formula & symmetry & system & functional & hole mobility from full matrix elements [cm²/(V s)] \\
\hline
Bi$_2$Mg$_8$Te$_5$ & C2 & carriers: holes & full matrix elements in PBEsol, on HSE06's bands & 17 \\